Calculated properties

Calculations on the recoil ejection of SiH from the surface of H/Si(110) with one H atop every surface Si atom (kick 50° from the outward normal at a random open azimuth to the group SiH as a whole, which has 3 Si-Si bonds to the surface and whose Si lies 1.22 Å below the highest atom, 1.25 nm² cell at 0 K) with r²SCAN (remark: this method missed its lab check on differences between elements' cohesive energies) yield an energy cost of removing a neutral SiH group with both fragment and surface held rigid of 7.30 eV.